Computed values

B3N2P (space group Imm2), -0.8% uniaxial strain along [100] / mBJ (remark: doubtful) / hole effective mass mh* harmonically averaged over directions: 0.414 m_0
CrMnNi2As2 (space group P-62m), +1.5% biaxial strain in the (0001) plane / PET-OMat-S (machine-learned potential) / strain energy: 2.221 meV/atom / mean in-plane normal stress in the tension-positive convention: 1.607 GPa